{"compound": "Cl replacing Ni at the Σ7 (321) symmetric tilt boundary about [-111] in CsCl-type NiAl", "system": "one Ni atom replaced by solute per 0.92 nm² of GB, 1.6 Å from the boundary plane", "method": "DFT-r2SCAN", "remark": "not checked against measurements; the solute relaxes over 1 Å off that site", "segregation energy relative to a substitutional site in bulk NiAl (negative = favorable segregation) [eV]": -1.20}